Sr24YSi7O8 (Pm)
functional: r2SCAN+rVV10
enthalpy of formation: -1.41 eV atom⁻¹

NaZr4N6 (Cmcm)
functional: r²SCAN
enthalpy of formation: -1.45 eV atom⁻¹

RbZr2Au3Ga3 (P-6m2)
functional: r2SCAN+rVV10
enthalpy of formation: -0.54 eV atom⁻¹

CuTcAsO7 (P-1)
functional: r2SCAN+U+rVV10
enthalpy of formation: -1.32 eV atom⁻¹

Li2CoN (P6/mmm)
functional: r²SCAN
enthalpy of formation: -0.34 eV atom⁻¹

HfZnAs2 (I-42d)
functional: HSE06
enthalpy of formation: -0.42 eV atom⁻¹

Cu3S2 (R-3m)
functional: r²SCAN
enthalpy of formation: -0.24 eV atom⁻¹

NiCu3 (Pm-3m)
functional: r²SCAN
enthalpy of formation: 0.03 eV atom⁻¹

Ti8Pt8Ge4Si3Sb (I-4m2)
functional: r²SCAN
enthalpy of formation: -0.96 eV atom⁻¹

NaSrBi6 (Fm-3m)
functional: r2SCAN+rVV10
enthalpy of formation: -0.31 eV atom⁻¹

tellurium(IV) oxide (P41212)
functional: r2SCAN+rVV10
enthalpy of formation: -1.02 eV atom⁻¹
experiment: TeO2 (tellurite, Pbca): formation enthalpy = -77.1 kcal/mol

KBaScMoO6 (F-43m)
functional: HSEsol
enthalpy of formation: -2.77 eV atom⁻¹